Calculated properties

formula  symmetry  method  result
Ra2AmSnO6  Fm-3m  r2SCAN meta-GGA  effective DOS N_v (T = 300 K) 4.9e+19 cm⁻³; separation of the two highest valence bands in the VBM spin channel 0.36 eV; magnitude of the VBM offset between spin channels 1.29 eV
RhCsF6  #148  r2SCAN meta-GGA  electric field gradient (EFG) V_zz at cesium nuclei 2.34 ×10²¹ V/m²; quadrupole asymmetry parameter for cesium 0.96; magnitude of C_Q(Cs) 0.194 MHz; highest-frequency Cs NQR line 0.038 MHz; electric field gradient (EFG) V_zz at rhodium nuclei 24.4 ×10²¹ V/m²; quadrupole asymmetry parameter for rhodium 0.31